| Formula | Symmetry | System | Theory | Remark | Result |
|---|---|---|---|---|---|
| CH3C(CH3)NH_ads on molybdenum (111) | - | - | rev-vdW-DF2 | this method missed its lab check | adsorption energy (negative values indicate binding) -2.09 eV; formation energy w.r.t. CH4(g) + NH3(g) + H2(g) 1.04 eV |
| ZnGaInO4 | P2/m, no. 10 | cobalt-for-gallium substitution, ordered cations, spin moment of 3 μB in the +1 charge state and 4 μB in the 0 charge state | DFT-r2SCAN | the spin is unsure; a lower electronic state was found; such energies were too low in their lab check | vertical luminescence energy for conduction-band electron capture, initial defect charge +1 0.69 eV; vertical optical ionization energy, hole to the valence band, initial charge state +1 1.10 eV |
| bare TiN(100) slab | - | benzenethiol adsorbed, lateral cell area: 1.16 nm² | rev-vdW-DF2//r2SCAN+rVV10 | not checked against measurements | E_ads of the molecule (negative = bound) -1.03 eV |
| amorphous SiO2 surface with an OH density of 4.1 nm⁻² | - | reaction O-[C4H12NSi]* + HfCp2Cl2 → O-Hf(C5H5)2Cl* + [C4H12NSi]Cl (HfCp2Cl2 = dichlorobis(cyclopentadienyl)hafnium) at a full inhibitor layer of bis(dimethylamino)dimethylsilane (bound by SiMe2(NMe2)2 + H* → SiC4H12N* + C2H7N; 2.1 per nm²), less one molecule per cell,, lateral cell area: 1.45 nm² | r2SCAN+rVV10 | not checked against measurements; a spectator ligand has slipped on or left its metal; one patch of a glass that a learned potential made; the reference layer relaxed to a lower form; the slab has a lower form | apparent activation energy relative to the separated reactants 2.20 eV; barrier height measured from the adsorbed state 3.06 eV |
| CCHCHCCHC adsorbed on Rh(111) precovered with 3.0 I per nm² | - | 1.01 nm² cell | optB88-vdW//rev-vdW-DF2 | the same calculation in rev-vdW-DF2 missed its lab check on clean surfaces | formation energy (reference species: CH4(g), H2(g)) 6.73 eV; change in adsorption energy relative to the clean surface (positive = weaker binding) 0.36 eV |
| a-In–Ga–Zn–O with cation ratio In:Ga:Zn = 1:4:1 | - | O atom (bonded to 1 In and 2 Ga; 2.91 Å from the defect) at interstitial H (charge +1; as a hydroxyl; nearest metals Ga at 2.5 Å, In at 2.7 Å, Ga at 2.8 Å, In at 3.1 Å and Ga at 3.2 Å) | LAK on r2SCAN geometries | such values missed their lab check; a learned potential made the glass | C_Q(¹⁷O) 3.54 MHz |
| polar orthorhombic (Pca21) ZrO2 with N on 3.12% of the anion sites and F on 3.12% of the anion sites | - | stress-free Zr32O60N2F2 cell, monodomain, 1 = long axis, 3 = polarization direction with fluorite as the nonpolar reference | DFT-PBEsol | not checked against measurements | elastic constant C11 367 GPa; elastic constant C22 374 GPa; elastic constant C33 373 GPa; elastic constant C23 129 GPa; elastic constant C13 113 GPa; elastic constant C12 146 GPa |
| zircon (ZrSiO4) | - | vacancy on the silicon sublattice, charge -3, spin 1/2, about Cs symmetry, nucleus: Zr with 8 O at 1.98 to 2.41 Å, 2.15 Å from the atom with the most spin | DFT-HSE06 | this charge is never the stable one | CQ(⁹¹Zr) 17.0 MHz; η 0.30; spin-up minus spin-down electron count in the atom's Voronoi cell -0.006 electrons; net p-electron spin within the atom's projector augmented-wave sphere 0.001 electrons; d-orbital spin population in the atom's PAW sphere -0.007 electrons |
| Ru adatom on Ru/Si-terminated Pnma Ru2Si(010) | - | ideal bulk-truncated surface | DFT-r2SCAN | not checked against measurements; its lowest form is Ru on Si's site plus Si adatom; may include the magnetism of the slab's underside; uses lower magnetic states in which it wasn't relaxed; this ideal face wouldn't be stable in equilibrium | Vineyard attempt frequency along [100] 4.6 THz; ν_imag at the saddle point (magnitude), along [100] 1.5 THz |
| Pd2Si | P-62m | 0.2 at.% excess Pd | RPBE + transition-state theory with r2SCAN vibrations | the same calculation in r2SCAN missed its lab check on diffusion in compounds; the vibrations may not be converged with the k-points; the crystal distorts easily, so it may depend on the cell; may be far off, as the crystal is nearly unstable; a lower path may exist | base-10 logarithm of the net-transport diffusion coefficient of silicon along [001], as distinct from its tracer value, in cm²/s at 100 °C -9.8; base-10 logarithm of the net-transport diffusion coefficient of silicon along [001], as distinct from its tracer value, in cm²/s at 300 °C -8.0; base-10 logarithm of the net-transport diffusion coefficient of silicon along [001], as distinct from its tracer value, in cm²/s at 400 °C -7.5 |
| an adlayer of atomic W on Si-terminated tetragonal WSi2(112) | - | 1.24 nm² cell | rev-vdW-DF2 | the surface itself rearranges; at best metastable in rev-vdW-DF2; lies above a mixture of thinner and denser layers in rev-vdW-DF2 | electron work function at a surface coverage of 6.4 nm⁻² 4.51 eV; average net Bader charge on each adsorbate at 6.4 nm^-2 0.04 e |
| polar o-HfO2 (100) (bulk Pmn2_1, free-standing slab, 7 cation layers) | - | indexing cell: 3.4 × 5.1 × 3.8 Å, adsorbates: none | r2SCAN+rVV10 | not checked against measurements; it may have no barrier to the lower form; only metastable | diagonal component of the surface stress tensor along the 5.13 Å cell edge (tension positive) 0.00 N/m; tension-positive surface stress at right angles to the cell's 5.13 Å side 3.63 N/m; abs. shear surface stress (along the 5.13 Å cell axis) 1.81 N/m |
| a-Si3N4 with an areal density of 4.3 per nm² for NH2 and 4.3 per nm² for NH | - | reaction N-H* + Ru(EtCp)2 → N-Ru(EtCp)* + EtCpH (Ru(EtCp)2 = bis(ethylcyclopentadienyl)ruthenium) at a full inhibitor layer of methanesulfonic acid (bound by MeSO3H + NH2* → CH3SO3* + NH3; 3.4 per nm²), less one molecule per cell,, lateral cell area: 1.16 nm² | r2SCAN+rVV10 | a spectator ligand has slipped on or left its metal; an unconfirmed saddle; one patch of a glass that a learned potential made; the slab has a lower form | partial charge of the reacting N atom at the transition state from Bader analysis -1.70 e; partial charge of the reacting H atom at the transition state from Bader analysis 0.02 e; partial charge of the reacting Ru atom at the transition state from Bader analysis 0.89 e; partial charge of the reacting C atom at the transition state from Bader analysis -0.06 e |
| reaction Ir(C2H4)2(Cp)* → Ir(C2H4)2* + (Cp)* on Ir(111) | - | - | rev-vdW-DF2 | this method puts whole depositions too far uphill | ΔE_rxn (species adsorbed separately) -2.73 eV |
| TeCl⁺ + SH + 2e⁻ channel in electron ionization of gas-phase TeCl(SH) | - | - | PBE0-D3(BJ)//ωB97X-D3(BJ) | not checked against measurements | 0 K thermochemical limit for the reaction 11.11 eV |
| the gas-phase reaction Lu(OMe)3 → LuH(OMe)2 + HCHO | - | - | transition-state theory on CCSD(T)//PBE0-D3(BJ) | not checked against measurements; the saddle lies below the separated products | common logarithm of the unimolecular rate coefficient in the high-pressure limit (s⁻¹), 200 °C -9.9; common logarithm of the unimolecular rate coefficient in the high-pressure limit (s⁻¹), 300 °C -5.0; common logarithm of the unimolecular rate coefficient in the high-pressure limit (s⁻¹), 400 °C -1.6 |